Calculated properties

amorphous oxide of In and Zn in the atomic ratio 5:1, O atom (bonded to 3 In; 3.51 Å from the defect) at interstitial H (charge +1; as a hydroxyl; nearest metals Zn at 2.3 Å, Zn at 2.3 Å, In at 2.5 Å, In at 2.6 Å and In at 2.7 Å)
functional: LAK on r²SCAN geometries
remark: such values missed their lab check; a learned potential made the glass; the sign means little, as η is near 1
¹⁷O quadrupole coupling constant (C_Q): 4.02 MHz

amorphous In-Ga oxide (In:Ga = 1:2), O atom (bonded to 1 In and 2 Ga; 2.42 Å from the defect) at interstitial H (charge +1; as a hydroxyl; nearest metals Ga at 2.5 Å, In at 2.6 Å, Ga at 2.7 Å, Ga at 2.8 Å and In at 3.2 Å)
functional: HSE06 on r²SCAN geometries
remark: such values missed their lab check; a learned potential made the glass
¹⁷O quadrupole coupling constant (C_Q): 4.83 MHz

amorphous oxide of In and Ga in the atomic ratio 1:5, O atom (of a hydroxyl; neighbours Ga at 1.82 Å (which has 4 O), Ga at 2.05 Å (6 O); H at 0.980 Å; 0.98 Å from the defect) at interstitial H (charge -1; as a hydroxyl; nearest metals Ga at 2.3 Å, Ga at 2.6 Å, In at 2.7 Å, Ga at 2.8 Å and Ga at 3.1 Å)
functional: LAK on r²SCAN geometries
remark: such values missed their lab check; a learned potential made the glass; metals trap two of the electrons, and in HSE06 such forms are almost never as stable as charge +1
¹⁷O quadrupole coupling constant (C_Q): 5.89 MHz
quadrupolar asymmetry parameter ηQ: 0.88

am-In2O3, O atom (bonded to 3 In at 2.09 to 2.14 Å), non-defective cell, melt-quench realization 7
functional: r²SCAN
remark: such values missed their lab check; a learned potential made the glass
¹⁷O quadrupole coupling constant (C_Q): 4.16 MHz
quadrupolar asymmetry parameter ηQ: 0.84

amorphous 2:1:2 indium-gallium-zinc oxide, O atom (bonded to 2 In and 1 Ga at 1.84 to 2.15 Å), non-defective cell, melt-quench realization 5
functional: r²SCAN
remark: such values missed their lab check; a learned potential made the glass
¹⁷O quadrupole coupling constant (C_Q): 5.93 MHz
quadrupolar asymmetry parameter ηQ: 0.36

amorphous oxide of Ga and Zn in the atomic ratio 1:5, O atom (bonded to 1 Ga and 3 Zn; 3.80 Å from the defect) at interstitial H (charge -1; as a hydroxyl; nearest metals Zn at 2.5 Å, Zn at 2.5 Å, Zn at 2.8 Å, Zn at 2.9 Å and Ga at 3.0 Å)
functional: LAK on r²SCAN geometries
remark: such values missed their lab check; a learned potential made the glass; metals trap two of the electrons, and in HSE06 such forms are almost never as stable as charge +1; includes a lasting rearrangement of the glass
¹⁷O quadrupole coupling constant (C_Q): -2.68 MHz

amorphous In-Ga oxide (In:Ga = 2:1), O atom (bonded to 2 In and 1 Ga; 3.90 Å from the defect) at an O vacancy holding one H (charge +1; as H on metal; the missing O was bonded to 2 In and 1 Ga; nearest metals Ga at 2.0 Å, In at 2.1 Å, In at 2.2 Å, In at 3.4 Å and In at 3.6 Å)
functional: r²SCAN
remark: such values missed their lab check; a learned potential made the glass; includes a lasting rearrangement of the glass
¹⁷O quadrupole coupling constant (C_Q): 3.66 MHz
quadrupolar asymmetry parameter ηQ: 0.80

amorphous 3:1:1 indium-gallium-zinc oxide, O atom (bonded to 3 In and 1 Ga at 1.86 to 2.35 Å), non-defective cell, melt-quench realization 7
functional: r²SCAN
remark: such values missed their lab check; a learned potential made the glass
¹⁷O quadrupole coupling constant (C_Q): -2.59 MHz
quadrupolar asymmetry parameter ηQ: 0.21

amorphous oxide of Ga and Zn in the atomic ratio 2:1, O atom (bonded to 2 Ga and 1 Zn at 1.84 to 2.14 Å), non-defective cell, melt-quench realization 5
functional: HSE06 on r²SCAN geometries
remark: such values missed their lab check; a learned potential made the glass
¹⁷O quadrupole coupling constant (C_Q): 4.61 MHz

amorphous 2:3:1 indium-gallium-zinc oxide, O atom (bonded to 1 In, 2 Ga and 1 Zn; 2.75 Å from the defect) at an O vacancy holding one H (charge -1; as H on metal; the missing O was bonded to 2 In, 1 Ga and 1 Zn; nearest metals In at 2.1 Å, Zn at 2.1 Å, Ga at 2.3 Å, In at 2.9 Å and Ga at 3.4 Å)
functional: r²SCAN
remark: such values missed their lab check; a learned potential made the glass; it may ionize in a larger cell; metals trap two of the electrons, and in HSE06 such forms are almost never as stable as charge +1
¹⁷O quadrupole coupling constant (C_Q): 1.45 MHz
quadrupolar asymmetry parameter ηQ: 0.17

amorphous oxide of In and Zn in the atomic ratio 1:1, O atom (bonded to 1 In and 2 Zn; to 2 In and 2 Zn without the defect; 2.90 Å from the defect) at an O vacancy (charge 0; the missing O was bonded to 1 In and 2 Zn; nearest metals In at 1.2 Å, Zn at 1.8 Å, Zn at 1.8 Å, In at 3.4 Å and Zn at 3.5 Å)
functional: LAK on r²SCAN geometries
remark: such values missed their lab check; a learned potential made the glass
¹⁷O quadrupole coupling constant (C_Q): 3.25 MHz

amorphous oxide of Ga and Zn in the atomic ratio 5:1, O atom (bonded to 3 Ga and 1 Zn; 3.47 Å from the defect) at interstitial H (charge -1; as H on metal; nearest metals Zn at 1.7 Å, Ga at 1.7 Å, Zn at 2.5 Å, Ga at 2.9 Å and Ga at 3.1 Å)
functional: HSE06 on r²SCAN geometries
remark: such values missed their lab check; a learned potential made the glass; usually not the lowest form at this charge
¹⁷O quadrupole coupling constant (C_Q): 3.52 MHz

amorphous oxide of In and Zn in the atomic ratio 1:2, O atom (bonded to 2 In and 2 Zn; 3.71 Å from the defect) at an O vacancy holding two H (charge +2; as one H on metal and a hydroxyl; the missing O was bonded to 2 In and 2 Zn; nearest metals Zn at 1.9 Å, In at 2.4 Å, Zn at 2.7 Å, In at 2.7 Å and Zn at 3.1 Å)
functional: LAK on r²SCAN geometries
remark: such values missed their lab check; a learned potential made the glass
¹⁷O quadrupole coupling constant (C_Q): 2.51 MHz

amorphous 3:2:1 indium-gallium-zinc oxide, O atom (bonded to 1 In and 2 Ga; 2.98 Å from the defect) at interstitial H (charge -1; as a hydroxyl; nearest metals Ga at 2.6 Å, In at 2.7 Å, In at 2.8 Å, In at 3.0 Å and In at 3.4 Å)
functional: r²SCAN
remark: such values missed their lab check; a learned potential made the glass; it may ionize in a larger cell; metals trap two of the electrons, and in HSE06 such forms are almost never as stable as charge +1; the sign means little, as η is near 1
¹⁷O quadrupole coupling constant (C_Q): 3.96 MHz
quadrupolar asymmetry parameter ηQ: 0.99

am-Ga2O3, O atom (bonded to 3 Ga; 3.66 Å from the defect) at an O vacancy holding one H (charge -1; as H on metal; the missing O was bonded to 3 Ga; nearest metals Ga at 1.9 Å, Ga at 1.9 Å, Ga at 2.0 Å, Ga at 2.6 Å and Ga at 3.2 Å)
functional: HSE06 on r²SCAN geometries
remark: such values missed their lab check; a learned potential made the glass; metals trap two of the electrons
¹⁷O quadrupole coupling constant (C_Q): 6.34 MHz

amorphous oxide of Ga and Zn in the atomic ratio 1:1, O atom (bonded to 3 Ga and 1 Zn; to 3 Ga without the defect; 2.64 Å from the defect) at an O vacancy holding two H (charge +2; as one H on metal and a hydroxyl; the missing O was bonded to 2 Ga and 1 Zn; nearest metals Zn at 1.7 Å, Ga at 1.8 Å, Ga at 3.0 Å, Ga at 3.1 Å and Ga at 3.6 Å)
functional: HSE06 on r²SCAN geometries
remark: such values missed their lab check; a learned potential made the glass; includes a lasting rearrangement of the glass
¹⁷O quadrupole coupling constant (C_Q): 2.95 MHz